PBEsol run on K2 Rb2 S1 Se1 in Pmn21, no. 31, +1% isotropic strain within the (010) plane finished: lowest optical phonon at the zone centre (negative if imaginary) = 43.16 cm⁻¹, mean electronic relative permittivity = 3.707, long-wavelength refractive index (mean over directions) = 1.925
PBEsol run on TiCo2Sn in Fm-3m, on the lattice of HfCo2Sn finished: lowest optical phonon at the zone centre (negative if imaginary) = 169.9 cm⁻¹
PET-OMat-S (machine-learned potential) run on Be1 Mn1 O4 Zn2 in I-42m, no. 121, -1.6% strain applied along the [110] axis finished: lowest optical phonon at the zone centre (negative if imaginary) = 141.8 cm⁻¹
PET-OMat-S (machine-learned potential) run on Mn5 Si1 in Cmmm, no. 65, under an applied pressure of 2 GPa finished: lowest optical phonon at the zone centre (negative if imaginary) = 155.6 cm⁻¹
PBEsol run on TaGe2 in P6222 finished: lowest optical phonon at the zone centre (negative if imaginary) = 71.39 cm⁻¹
r²SCAN run on Cd1 Mg2 O5 Zn2 in I-4m2, no. 119 finished: lowest optical phonon at the zone centre (negative if imaginary) = 67.36 cm⁻¹, mean electronic relative permittivity = 3.829, long-wavelength refractive index (mean over directions) = 1.957
optB88-vdW run on Cd1 Ga1 Sb1 Te1 in R3m, no. 160 finished: lowest optical phonon at the zone centre (negative if imaginary) = 29.50 cm⁻¹
PBEsol run on Cu1 Pd1 Rh1 Sc1 in Pmmm, no. 47 finished: lowest optical phonon at the zone centre (negative if imaginary) = 147.8 cm⁻¹, electron-phonon coupling constant λ = 0.237, electrons' mean free path at 300 K = 8.996 nm